formula & case & method & remark & 0 K thermochemical threshold energy [eV] \\
\hline
the gas-phase ion-pair formation e⁻ + PtOCl2 → PtOCl⁺ + Cl⁻ + e⁻ & - & PBE0-D3(BJ)//ωB97X-D3(BJ) & not checked against measurements; a ground state's spin is unsure & 9.14 \\
dissociative attachment (e + Si(OSiH3) → SiH3O⁻ + Si, gas phase) & - & r2SCAN-D4//ωB97X-D3(BJ) & not checked against measurements & 1.95 \\
gas-phase dissociative ionization e⁻ + HfH(vinyl)3 → HfH(vinyl)2⁺ + C2H3 + 2 e⁻ & - & B2GP-PLYP-D3(BJ)//ωB97X-D3(BJ) & not checked against measurements & 9.95 \\
gas-phase dissociative electron attachment e⁻ + Fe(OH)(Me-amd) → Fe(Me-amd) + OH⁻ & Me-amd: N,N'-dimethylacetamidinato & ωB97M-V//ωB97X-D3(BJ) & not checked against measurements; a ground state's spin is unsure & 3.13 \\
the gas-phase dissociative electron attachment e⁻ + ScCl2(OiPr) → ScCl(OiPr) + Cl⁻ & - & B2GP-PLYP-D3(BJ)//ωB97X-D3(BJ) & not checked against measurements & 1.77 \\
gas-phase ion-pair formation e⁻ + HfCpMe → HfMe⁺ + Cp⁻ + e⁻ & - & B2GP-PLYP-D3(BJ)//ωB97X-D3(BJ) & not checked against measurements & 9.01 \\
the gas-phase dissociative electron attachment e⁻ + Zr(MeCp)2Me → Zr(MeCp)Me⁻ + MeCp & - & ωB97M-V//ωB97X-D3(BJ) & not checked against measurements; a ground state's spin is unsure & 4.42 \\
gas-phase dissociative electron attachment e⁻ + BHEt → BEt + H⁻ & - & PBE0-D3(BJ)//ωB97X-D3(BJ) & not checked against measurements & 2.79 \\
gas-phase DEA reaction RuCl(CO)4 + e⁻ → Ru(CO)4 + Cl⁻ & - & r2SCAN-D4//ωB97X-D3(BJ) & not checked against measurements & -0.68 \\
gas-phase DEA reaction CHFBrI + e⁻ → CHFBr + I⁻ & - & CCSD(T)//ωB97X-D3(BJ) & not checked against measurements & -0.87 \\
the gas-phase dissociative ionization e⁻ + YH(OMe)2 → YH(OMe) + OCH3⁺ (rearranged) + 2 e⁻ & - & B2GP-PLYP-D3(BJ)//ωB97X-D3(BJ) & not checked against measurements & 12.14 \\
the gas-phase dissociative electron attachment e⁻ + TaCl3 → TaCl2⁻ + Cl & - & PBE0-D3(BJ)//ωB97X-D3(BJ) & not checked against measurements; a ground state's spin is unsure & 3.41 \\
gas-phase dissociative ionization e⁻ + MoCpH2 → MoCpH + H⁺ + 2 e⁻ & - & PBE0-D3(BJ)//ωB97X-D3(BJ) & not checked against measurements; a ground state's spin is unsure & 16.35 \\
F⁺ + Lu + 2e⁻ channel in the electron ionization of gas-phase LuF & - & ωB97M-V//ωB97X-D3(BJ) & not checked against measurements; includes a large, rough spin-orbit shift; an atom's spin-orbit lowering may be too small & 24.76 \\
OAc⁻ formation from Ga(OAc)3 by gas-phase DEA with loss of neutral Ga(OAc)2 & - & ωB97M-V//ωB97X-D3(BJ) & not checked against measurements & 1.43 \\
gas-phase dissociative electron attachment e⁻ + Si(iPr)F2 → SiF2 + iPr⁻ & - & CCSD(T)//ωB97X-D3(BJ) & not checked against measurements & 1.70 \\
e + ZrH → Zr+ + H- + e (ion-pair production, gas phase) & - & PBE0-D3(BJ)//ωB97X-D3(BJ) & not checked against measurements; a ground state's spin is unsure; an atom's spin-orbit lowering may be too small & 8.55 \\
the gas-phase ion-pair formation e⁻ + MgI2 → MgI⁺ + I⁻ + e⁻ & - & ωB97M-V//ωB97X-D3(BJ) & not checked against measurements & 7.80 \\
dissociative electron attachment to gas-phase MoCl5(SH) yielding MoCl4(SH)⁻ + Cl & - & B2GP-PLYP-D3(BJ)//ωB97X-D3(BJ) & not checked against measurements & -2.30 \\
gas-phase negative-ion formation process LiBr + e⁻ → Br⁻ + Li & - & ωB97M-V//ωB97X-D3(BJ) & not checked against measurements & 0.94 \\
reaction CH2FCH=CH2(g) + e⁻ → CHFCHCH2⁻(g) + H(g) & parent molecule: 3-fluoropropene & PBE0-D3(BJ)//ωB97X-D3(BJ) & not checked against measurements & 2.93 \\
gas-phase ion-pair formation e⁻ + InMe2(tBu) → InMe2⁻ + tBu⁺ + e⁻ & - & PBE0-D3(BJ)//ωB97X-D3(BJ) & not checked against measurements & 7.60 \\
gas-phase dissociative ionization e⁻ + GaMe2(NSi2H6) → GaMe2⁺ + NSi2H6 + 2 e⁻ & - & ωB97M-V//ωB97X-D3(BJ) & not checked against measurements & 10.17 \\
the gas-phase dissociative electron attachment e⁻ + IrOCl4 → IrCl4 + O⁻ & - & ωB97M-V//ωB97X-D3(BJ) & not checked against measurements & 1.40 \\
gas-phase DI process e⁻ + Ru(CO)4(NH3) → 2e⁻ + Ru(CO)3(NH3)⁺ + CO & - & ωB97M-V//ωB97X-D3(BJ) & not checked against measurements; far from the other functionals & 7.58 \\
the gas-phase dissociative ionization e⁻ + MoCp2Br2 → MoCp2Br⁺ + Br + 2 e⁻ & - & PBE0-D3(BJ)//ωB97X-D3(BJ) & not checked against measurements; a ground state's spin is unsure & 8.65 \\
polar dissociation of an isolated Ge(OH)4 molecule to Ge(OH)3⁺ and OH⁻ by electron impact & - & CCSD(T)//ωB97X-D3(BJ) & not checked against measurements & 10.45 \\
gas-phase ion-pair formation e⁻ + CuH(vtms) → CuH⁻ + SiMe3(vinyl)⁺ + e⁻ & vtms: vinyltrimethylsilane & B2GP-PLYP-D3(BJ)//ωB97X-D3(BJ) & not checked against measurements & 10.16 \\
the gas-phase dissociative electron attachment e⁻ + HfF3(NMe2) → HfF2(NMe2) + F⁻ & - & PBE0-D3(BJ)//ωB97X-D3(BJ) & not checked against measurements & 3.48 \\
dissociative electron attachment to gas-phase WSF2 yielding WF2⁻ + S & - & r2SCAN-D4//ωB97X-D3(BJ) & not checked against measurements; a ground state's spin is unsure & 4.80 \\
gas-phase DEA reaction LaOF + e⁻ → LaF + O⁻ & - & PBE0-D3(BJ)//ωB97X-D3(BJ) & not checked against measurements & 5.81 \\
gas-phase dissociative ionization e⁻ + MoCl5(SMe) → MoCl5 + SMe⁺ + 2 e⁻ & - & ωB97M-V//ωB97X-D3(BJ) & not checked against measurements; spin-contaminated & 9.91 \\